Simulation summary

At the ωB97M-V//r²SCAN+rVV10 level, the reaction Zr(C2H5)2* + 2 F* → ZrF2(C2H5)2(g) at the added Zr atom (originally bonded to 6 F) on β-ZrF4(100) with one added ZrF4 unit (1.54 nm² surface cell) (remark: not checked against measurements) shows an energy change on desorption of the etch product of 2.62 eV.